Computed values

With r2SCAN meta-GGA, we obtain for Sr2PdIrO6 (C2/m) a bulk modulus B0 of 125 GPa.
With r2SCAN meta-GGA, we obtain for CuNiTe3 (Cmc21) a bulk modulus B0 of 64 GPa.
Calculations on BiInS2 (R-3m) with r²SCAN+rVV10 yield a bulk modulus B0 of 42 GPa.
With r²SCAN+rVV10, we obtain for Sr10As4O3 (I4/mmm) a bulk modulus B0 of 49 GPa.
Calculations on C11H13N3O9Zn (P-1) with r²SCAN+rVV10 yield a bulk modulus B0 of 22 GPa.
Calculations on Tl2SnF6 (P-3m1) with r2SCAN meta-GGA yield a bulk modulus B0 of 33 GPa.
Calculations on Zn2(HPO3)2·5H2O (P-1) with r2SCAN meta-GGA yield a bulk modulus B0 of 27 GPa.
Calculations on W2Ru6B (Fm-3m) with r2SCAN meta-GGA yield a bulk modulus B0 of 322 GPa.
With r²SCAN+U, we obtain for Sr3Mn2HfO9 (P-3m1) a bulk modulus B0 of 180 GPa.
Calculations on ZrRh6Zn5 (Cmmm) with r2SCAN meta-GGA yield a bulk modulus B0 of 193 GPa.
With r2SCAN meta-GGA, we obtain for Hf2ZrZnN (Cmcm) a bulk modulus B0 of 155 GPa.
With r²SCAN+rVV10, we obtain for SrLa2Te4 (I-42d) a bulk modulus B0 of 48 GPa.
Calculations on TmAlSi (Cmcm) with r2SCAN meta-GGA yield a bulk modulus B0 of 99 GPa.
Calculations on Sr2Au3Ga4Al (P-4m2) with r2SCAN meta-GGA yield a bulk modulus B0 of 76 GPa.
Calculations on La8SnSb5 (I-4) with r²SCAN+rVV10 yield a bulk modulus B0 of 58 GPa.
With r2SCAN meta-GGA, we obtain for Ti3MnCo2 (P4/mmm) a bulk modulus B0 of 169 GPa.
Calculations on Y4GeS3 (I4/mmm) with r2SCAN meta-GGA yield a bulk modulus B0 of 89 GPa.
With r²SCAN+rVV10, we obtain for Y6InAs2Se3 (C2/m) a bulk modulus B0 of 75 GPa.
Calculations on Mg2PdPt5 (Pbam) with r2SCAN meta-GGA yield a bulk modulus B0 of 193 GPa.
Calculations on Na8UO6 (R-3) with r²SCAN+rVV10 yield a bulk modulus B0 of 30 GPa.
With r2SCAN meta-GGA, we obtain for SrMgPt2Zn (I-4m2) a bulk modulus B0 of 87 GPa.
Calculations on La2ScZn3Ga4 (P-4m2) with r2SCAN meta-GGA yield a bulk modulus B0 of 75 GPa.
With r2SCAN meta-GGA, we obtain for La3Ag (P4/mmm) a bulk modulus B0 of 29 GPa.
Calculations on Ca3HfPt4 (P4/mmm) with r2SCAN meta-GGA yield a bulk modulus B0 of 92 GPa.